Computed values

Calculations on a ZrSSe/WSe2 van der Waals heterostructure with r2SCAN+rVV10 yield a binding energy of 15.7 meV/Å², a spacing of 3.45 Å and an interface dipole of 0.117 eV.

Calculations on an InOCl/arsenene van der Waals heterostructure with r2SCAN+rVV10 yield a binding energy of 9.27 meV/Å², a spacing of 3.52 Å and an interface dipole of 0.00374 eV.

Calculations on a Mo0.25W0.75S2/MoSe2 van der Waals heterostructure with r2SCAN+rVV10 yield a binding energy of 17.6 meV/Å², a spacing of 3.48 Å and an interface dipole of 0.00705 eV.

Calculations on a SnSb2Te4/MoTe2 van der Waals heterostructure with r2SCAN+rVV10 yield a binding energy of 15.9 meV/Å², a spacing of 3.75 Å and an interface dipole of 0.0334 eV.

With r2SCAN+rVV10, we obtain for a LaOCl/MoTeSe van der Waals heterostructure a binding energy of 13.1 meV/Å², a spacing of 3.40 Å and an interface dipole of -0.0941 eV.

Calculations on a PtS2/HfNCl van der Waals heterostructure with r2SCAN+rVV10 yield a binding energy of 13.4 meV/Å², a spacing of 3.36 Å and an interface dipole of 0.0972 eV.

With r2SCAN+rVV10, we obtain for a WSe2/Sb2Te3 van der Waals heterostructure a binding energy of 15.8 meV/Å², a spacing of 3.61 Å and an interface dipole of -0.0283 eV.

Calculations on MoTeSe on Bi2Te3 with r2SCAN+rVV10 yield a binding energy of 15.5 meV/Å², a spacing of 3.54 Å and an interface dipole of 0.0160 eV.